the aqueous cleavage of the Si-H bond of SiH-H on an edge of a ten-atom cage cut from silicon and capped with H, as on a (100) face (a cluster model of silicon) by OH⁻, 3 further explicit waters, etchant at 1 mol/L, associative path by PBE0-D3(BJ)/SMD//B3LYP-D4 (remark: this method missed its lab check) → Gibbs free energy barrier at 25 °C (largest rise from the reactants or any preceding minimum) 68.6 kJ mol⁻¹, base-10 logarithm of the per-bond Eyring rate in s⁻¹ at 25 °C and an etchant concentration of 1 mol L⁻¹ 0.8
free-standing (001) nanosheet of β-Ga2O3 (C2/m) containing 6 layers of cations, indexed on a 12.2 × 3.0 × 5.8 Å cell, 2×1 cell, with 1 × (3 O replaced by 2 N) on each face per 37 Å² cell by r²SCAN+rVV10 (remark: not checked against measurements) → expansion (+) or contraction (−) of the 1–2 cation layer spacing relative to bulk (numbering starts at the outermost layer, both faces averaged) -2.4 %, expansion (+) or contraction (−) of the 2–3 cation layer spacing relative to bulk (numbering starts at the outermost layer, both faces averaged) 0.9 %, expansion (+) or contraction (−) of the 3–4 cation layer spacing relative to bulk (numbering starts at the outermost layer, both faces averaged) 0.6 %
C in Fd-3m, Co on C's site, charge +1 by HSE06 hybrid DFT (remark: from a small supercell, whose images affect the defect strongly) → d_Co–C (4 nearest C) 1.73 Å, k_stretch(Co–C) for the 4 nearest C atoms 26.9 eV/Å²
hydroxyl-covered monoclinic HfO2(-111) with OH densities of 2.3 nm⁻² (terminal) and 2.3 nm⁻² (bridging), surface Hf atom (bonded to 7 O, and to F of the adsorbate; 1.9 Å below the adsorbate-free surface's top heavy atom) beside intact adsorbed MoF6, θ = 0.76 nm⁻² by PBEsol ΔSCF on r²SCAN+rVV10 geometries (remark: its lab check passed, but had no case like this; partly dissociated, with a bond stretched by over 18%; less sure for a transition metal in a compound) → E_B(Hf 4f7/2) − E_B(substrate Hf 4f7/2) 0.38 eV
amorphous mixed oxide of indium, gallium and zinc in the atomic proportions 10:1:1, O atom (bonded to 3 In at 2.07 to 2.17 Å), defect-free quenched configuration #3 by r2SCAN meta-GGA (remark: such values missed their lab check; a learned potential made the glass) → nuclear quadrupole coupling constant C_Q of ¹⁷O 6.41 MHz, quadrupolar asymmetry parameter η_Q 0.28
amorphous Ga-Zn-O with Ga:Zn = 1:5, Zn atom (neighbours O at 1.98, 2.03, 2.06 and 2.08 Å; H at 1.80 Å; nearest metal Zn at 2.86 Å; 1.8 Å from the defect) at interstitial H (charge 0; as H on metal; nearest metals Zn at 1.7 Å, Zn at 1.8 Å, Zn at 3.0 Å, Zn at 3.2 Å and Zn at 3.3 Å) by HSE06 on r²SCAN geometries (remark: a learned potential made the glass; the isotropic part lacks core polarization; this form is never the stable one in HSE06) → isotropic ⁶⁷Zn hyperfine coupling constant -42.9 MHz, smallest-magnitude principal value of the ⁶⁷Zn hyperfine tensor -29.2 MHz, ⁶⁷Zn hyperfine coupling A_yy (intermediate-magnitude principal value) -46.2 MHz, largest-magnitude ⁶⁷Zn A-tensor principal component -53.2 MHz
dried amorphous SiO2, with strained, exposed Si and 1.4 free OH per nm², gain peak (mostly the antisymmetric C-H stretch of CH3 bonded to Si) in the infrared difference spectrum (after less before, reacting groups only, field normal to the surface, 20 cm-1 line width) of the step O-H* + SiMe3(NMe2) → O-SiMe3* + HNMe2, 1.5 nm² cell by r²SCAN+rVV10 (remark: not checked against measurements; one small patch, and a learned potential made the glass; the product may have lower forms) → increase in I_IR per cell, reported as one line of the same peak amplitude 7.2 km/mol
bare Mo(110), reaction MoCl5 → MoCl4* + Cl* at a full inhibitor layer of benzenethiol (bound by PhSH → C6H5* + S* + ½ H2; 2.0 per nm²), 1.54 nm² cell, gas at 10 Pa by transition-state theory on optB88-vdW//r²SCAN+rVV10 (remark: not checked against measurements; an upper limit; the inhibitors move aside, over an unknown barrier; with estimated vibrations) → decadic logarithm of the reaction probability per incident molecule at 400 °C 0.0
zinc telluride (ZnTe) in F-43m, Mo at an interstitial site by DD-RSH-CAM → d_NN(Mo–Zn) at q = +3 2.90 Å, d_NN(Mo–Zn) at q = +2 2.85 Å, d_NN(Mo–Zn) at q = +1 2.79 Å, d_NN(Mo–Zn) at q = 0 2.68 Å
aqueous equilibrium [Ba(H2O)9]²⁺ + C2H4O7P2⁴⁻ ⇌ [Ba(C2H4O7P2)(H2O)4]²⁻ + 5 H2O, ligand, in any protonation state: 1-hydroxyethane-1,1-diphosphonate by r²SCAN-D4/SMD//B3LYP-D4 with 12 explicit outer waters (remark: the same calculation in ωB97M-V/SMD missed its lab check; the method's mean absolute error on like measurements is 1.9 log units) → binding constant expressed as log10 K at 25 °C 2.9
amorphous mixed oxide of indium, gallium and zinc in the atomic proportions 1:3:6, O atom (bonded to 1 Ga and 2 Zn; 2.66 Å from the defect) at interstitial H (charge -1; as a hydroxyl; nearest metals Zn at 2.4 Å, Zn at 2.5 Å, Ga at 2.8 Å, Ga at 2.9 Å and Zn at 2.9 Å) by r2SCAN meta-GGA (remark: not checked against measurements; a learned potential made the glass; it may ionize in a larger cell; metals trap two of the electrons, and in HSE06 such forms are almost never as stable as charge +1; without the cell's charged background, about 0.2 eV higher per unit of positive charge; with the core hole its sign may differ) → initial-state O 1s binding energy relative to the average for oxygen in the defect-free film -0.43 eV, initial-state O 1s core-level binding energy shift relative to the same atom in the defect-free structure -0.18 eV
cristobalite-like germanium diselenide in I-42d, Ge-site Mo, chemical potentials referenced to the elemental phases by HSE06 hybrid DFT (remark: a hybrid suits this metal reservoir poorly; not checked against measurements) → formation energy with the Fermi level at midgap 0.84 eV, favoured charge state with the Fermi energy at the middle of the band gap 0.00 e, formation energy (charge +1, Fermi level at VBM) 0.02 eV, formation energy (charge 0, Fermi level at VBM) 0.84 eV, formation energy (charge -1, Fermi level at VBM) 2.58 eV, formation energy (charge -2, Fermi level at VBM) 4.42 eV
gas-phase reaction AlCl2(NiPr2) → AlCl2(NHiPr) + propene by transition-state theory on ωB97M(2)//PBE0-D3(BJ) (remark: not checked against measurements) → log10 k_uni (s⁻¹) in the high-pressure limit at 200 °C -19.4, log10 k_uni (s⁻¹) in the high-pressure limit at 300 °C -13.6, log10 k_uni (s⁻¹) in the high-pressure limit at 400 °C -9.6
ruthenium (Ru) in P63/mmc, unsupported 0.64-nm-thick nanosheet with (0001) faces, made, slab of 3 atomic layers, ordered O adlayer (7.9 atoms/nm²) on the top surface, 300 K, transport along [1-100] by r2SCAN meta-GGA (remark: not checked against measurements) → ballistic conductance per unit width 10.9 G₀/nm, area-normalized ballistic conductance 1.31 ×10¹⁵ S/m², Sharvin conductance per unit area relative to the bulk value 0.935, conductivity normalised by its bulk value at the same constant τ 0.600, ballistic conductance ratio G/G_clean (same crystallographic direction) 0.825
diamond cubic Si in Fd-3m, As on Si's site, charge +1, no free-carrier scattering, 1e20 defects/cm³, 300 K, relaxation-time approximation by HSE06 (partly with r²SCAN force constants) + T-matrix and Boltzmann transport (remark: the same calculation in r2SCAN missed its lab check on dopants that give free carriers) → phonon frequency f_50 at 50% of the accumulated κ_ph 1.7 THz, phonon mean free path at 50% cumulative thermal conductivity 1400 nm
silicon carbide (SiC) in F-43m, stretched along [100], otherwise unconstrained by r2SCAN meta-GGA → strain energy at 1% tensile strain 1.1 meV/atom, strain energy at 2.5% tensile strain 7.1 meV/atom, strain energy at 5% tensile strain 28.8 meV/atom, strain energy at 7.5% tensile strain 65.5 meV/atom, strain energy at 10% tensile strain 117.1 meV/atom, strain energy at 12.5% tensile strain 183.4 meV/atom
wurtzite AlN co-doped with Ca (16.7% of cation sites) and Si (16.7% of cation sites), (0001) epitaxial film, +2% biaxial strain, alloy modeled by one Al32Ca8Si8N48 SQS by GGA-PBEsol (remark: the same calculation in HSE06 missed its lab check) → computed band gap (counting any defect levels) 2.20 eV
an isolated pair of neutral Ne and Au atoms, lowest electronic state found by scalar-relativistic r²SCAN → relative energy E_rel of the second-lowest vs. the lowest electronic configuration found at 0.25 Å 0.65 eV, relative energy E_rel of the second-lowest vs. the lowest electronic configuration found at 0.3 Å 0.12 eV, relative energy E_rel of the second-lowest vs. the lowest electronic configuration found at 0.35 Å 0.66 eV, relative energy E_rel of the second-lowest vs. the lowest electronic configuration found at 0.4 Å 0.34 eV, relative energy E_rel of the second-lowest vs. the lowest electronic configuration found at 0.6 Å 0.90 eV, relative energy E_rel of the second-lowest vs. the lowest electronic configuration found at 0.7 Å 0.87 eV
gaseous Sn(tBu), name: (tert-butyl)tin by ωB97M-V without VV10//ωB97X-D3(BJ) → dipole moment 0.49 D
gas-phase reaction SnH3Et → SnH2Et + H by a collision-limit estimate on CCSD(T)//PBE0-D3(BJ) (remark: not checked against measurements) → log₁₀ of the upper-bound high-pressure-limit rate coefficient in s⁻¹ at 200 °C -18.5, log₁₀ of the upper-bound high-pressure-limit rate coefficient in s⁻¹ at 300 °C -12.4, log₁₀ of the upper-bound high-pressure-limit rate coefficient in s⁻¹ at 400 °C -8.0
adsorbed SiICH3 on Cu(111) by rev-vdW-DF2 (remark: some starts fell apart, so it may be short-lived) → shortest adsorbate-to-substrate I–Cu bond distance 2.73 Å, maximum C–H bond distance in the adsorbate 1.11 Å, C-Si bond length of the adsorbed species 1.89 Å, Si-I bond length of the adsorbed species 2.58 Å
CHF3 adsorption complex on an isolated two-dimensional MoS2 single layer, associative (non-dissociative) adsorption at 0.72 nm⁻² by r²SCAN+rVV10 → E_def,surf 0.00 eV, energy cost of distorting the adsorbate from its free geometry to its adsorbed geometry 0.00 eV, interaction energy between the distorted adsorbate and distorted surface -0.19 eV, nonlocal dispersion contribution to the adsorption energy -0.14 eV, ΔZPE of adsorption 0.01 eV, largest harmonic wavenumber of the adsorbed species 3091 cm-1
gas-phase reaction In(OtBu)3 + H2S → In(OtBu)2(SH) + tBuOH by ωB97M-V//PBE0-D3(BJ) (remark: not checked against measurements; the reactants first form a complex; the barrier from the reactants' complex may be much higher) → ΔH‡ (298 K), one step, relative to separated reactants -43.4 kJ mol⁻¹, ΔG‡ (298 K, 1 bar), one step, relative to separated reactants 2 kJ mol⁻¹, ΔG‡ (500 K, 1 bar), one step, relative to separated reactants 34 kJ mol⁻¹, ΔG‡ (700 K, 1 bar), one step, relative to separated reactants 66 kJ mol⁻¹
the aqueous conversion of [Bi(H2O)8]³⁺ (square antiprismatic, singlet) to [Bi(H2O)8]³⁺ (dodecahedral, singlet) by ωB97M-V/SMD//B3LYP-D4 with 12 explicit outer waters and a learned potential's vibrations (remark: not checked against measurements; unsure by about 10 kJ/mol) → standard Gibbs energy change at 25 °C 7.0 kJ mol⁻¹